Calculated properties

Ni2SrB2 (Cmcm) by r2SCAN -> calculated density 5.02 g/cc, formation energy with respect to competing phases -48 meV/atom, cohesive energy of the solid 5.09 eV/atom, electronic DOS g(EF) 0.34 per eV per atom
Si6C8N3F15 (P3), gap: own, wavelength: 589, thickness: 500 by r2SCAN+rVV10 with independent particles and r2SCAN+rVV10's gap, where absorption reaches 1 per μm -> photon energy at which the absorption coefficient reaches 1 μm⁻¹ 0.18 eV
CoCsO2 (Pna21) by HSE06 -> electronic band gap at the HSE06 level 3.17 eV
Mn3NiLa4O12 (R-3) by r2SCAN+rVV10 -> calculated energy gap 0.5 eV
ScPdAs (F-43m) by HSE06 -> calculated direct band gap 1.12 eV
olivine-type Mg2SiS4 by r2SCANh -> E_form -1.4 eV/atom
NaCuFe2S4 (P-1) by r2SCAN -> calculated density 3.35 g/cc, formation energy with respect to competing phases 71 meV/atom, cohesive energy of the solid 3.92 eV/atom
K2CaSnO4 (C2/m) by r2SCAN -> calculated density 4.21 g/cc, formation energy with respect to competing phases -13 meV/atom
AuZnRbSe2 (Cmme) by HSEsol -> calculated energy gap 2.4 eV
NaCrTc2O6 (R3) by r2SCAN+U -> calculated density 5.61 g/cc
Na2ZnSiO4 (I-4) by HSE06 -> calculated energy gap 5.0 eV
W3Ta2C4 (P63/mmc) by r2SCAN -> E_form -0.3 eV/atom
Ni3O4 (Pbam) by r2SCAN+U -> E_form -1.0 eV/atom
wurtzite zinc monoselenide by r2SCANh -> E_form -0.9 eV/atom [experiment: ZnSe (α, F-43m): formation enthalpy = -170.5 kJ/mol (298.15 K, third-law evaluation, transpiration vapour pressure)]
Rb2NaLiTe2 (P4/nmm) by r2SCAN+rVV10 -> cell volume per atom 34 Å³/atom
fluorite-type lanthanum dihydride (Fm-3m) by r2SCAN -> total magnetic moment per atom 0.0 μB/atom
TiLi2GeO5 (P4/nmm) by r2SCAN -> cell volume per atom 11 Å³/atom
Li5Pd6In5 (P-1) by r2SCAN+rVV10 -> cell volume per atom 16 Å³/atom
MnHgLa2O6 (P21/c) by PBE -> cell volume per atom 14 Å³/atom
europous sulfate (F-43m) by r2SCAN -> E_form -2.1 eV/atom
YIrSb (Pnma) by r2SCAN -> calculated density 10.51 g/cc, formation energy with respect to competing phases -19 meV/atom, cohesive energy of the solid 5.61 eV/atom, electronic DOS g(EF) 0.43 per eV per atom
Ru3TmB2 (P6/mmm), compare: mixture by LDA (remark: 4f levels left out) -> band gap calculated within the local density approximation 0.00 eV
NaH2BS3O12 (C2) by r2SCAN+rVV10 -> E_form -1.6 eV/atom
WTi7 (Im-3m) by r2SCAN -> calculated density 6.31 g/cc, formation energy with respect to competing phases 103 meV/atom, cohesive energy of the solid 5.01 eV/atom, electronic DOS g(EF) 1.44 per eV per atom
cubic double perovskite lanthanum cobalt manganese oxide by PBE -> calculated density 6.96 g/cc, cohesive energy of the solid 6.02 eV/atom
MnPd2As (I4/mmm) by r2SCAN -> largest atomic magnetic moment 4.13 Bohr magnetons, saturation magnetic polarisation Js 0.78 T, magnitude of the spin polarisation of the Fermi-level density of states 55 %, FM stabilisation energy against the most favourable competing order 22.7 meV per magnetic atom
FeMnLiO4 (Imma) by r2SCAN+U -> total magnetic moment per atom 0.3 μB/atom
cubic perovskite KMnF3 (Pm-3m) by r2SCAN -> total magnetic moment per atom 0.0 μB/atom
Li5Ni13O18 (I41/amd) by r2SCAN+U (remark: the magnetic order is undecided) -> total magnetic moment per atom 0.2 μB/atom
CsAgHgTe2 (I-4m2) by HSE06 -> calculated energy gap 1.0 eV
V6NbGe6 (P6/mmm) by r2SCAN -> E_form -0.4 eV/atom
Cs2PoCl6 (P63mc) by r2SCAN+rVV10 -> E_form -1.7 eV/atom